Simulation summary

We ran r²SCAN + SOC on negative charge carriers (e⁻) in monoclinic La$_{2}$ScRhO$_{6}$ (lanthanum scandium rhodium oxide) [P2$_{1}$/c] and found that its Seebeck coefficient at 600 K (doping 1e+18 per cm³) is -745 μV/K, its Seebeck coefficient at 600 K (doping 1e+19 per cm³) is -547 μV/K, its Seebeck coefficient at 600 K (doping 1e+20 per cm³) is -350 μV/K and its Seebeck coefficient at 600 K (doping 1e+21 per cm³) is -163 μV/K. We ran DFT-r2SCAN on CuZnSnO4 [Imma] and found that its rms displacement at 298 K (Cu, a) is 0.072 Å, its rms displacement at 298 K (Cu, b) is 0.069 Å, its rms displacement at 298 K (Cu, c) is 0.083 Å, its rms displacement at 298 K (Zn, a) is 0.076 Å, its rms displacement at 298 K (Zn, b) is 0.079 Å and its rms displacement at 298 K (Zn, c) is 0.078 Å.